Simulation summary

| crystal | system | method | remark | log10 of the uptake rate on H-terminated SiGe over that on SiO2 (150 °C) |
|---|---|---|---|---|
| Si0.5Ge0.5(100)-(2×1), with one H on each dimer atom versus amorphous SiO2 with 4.1 OH per nm² | initial uptake of tricarbonyl(trimethylenemethane)ruthenium with no inhibitor, precursor gas at 10 Pa | transition-state theory on rev-vdW-DF2//r2SCAN+rVV10 (no better than guessing on published processes) | this method missed its lab check on sticking probabilities; first steps on ideal surfaces, not a film's selectivity; one patch of a glass that a learned potential made; the reference surface relaxed to a lower form; the slab has a lower form; this approach missed its lab check on selectivity; uptake on H-terminated SiGe is rough | -8.7 |